Q: What does r²SCAN+rVV10 give for the reaction Mo(CO)6 → Mo(CO)5* + CO on TiN(111), with a full layer of F in the places of the next N (0.93 nm² cell) (remark: the saddle may be that of another motion)?
A: The d$_{TS}$(Mo–F) of the bond formed in the reaction is 3.20 Å, the Mo–C separation at the saddle point for the bond that breaks is 3.50 Å, the lower limit of the transition-state imaginary frequency is 59 cm-1 and the zero-point energy correction to the transition-state energy relative to the separated reactants is -0.04 eV.

Q: What does r²SCAN+rVV10 give for the etch step *MoF + *F → MoF2(g) (the Mo is an adatom, and takes F from the terrace) on Mo(110) with a terrace F density of 3.6 per nm² (cell area 1.12 nm²)?
A: The r(Mo-F) at the TS, bond formed is 2.97 Å, the Mo–F separation at the saddle point (shortest of 3 bonds broken in the reaction) is 2.15 Å, the Mo–F separation at the saddle point (longest of 3 bonds broken in the reaction) is 3.19 Å and the lower limit of the imaginary vibrational frequency at the transition state is 121 cm-1.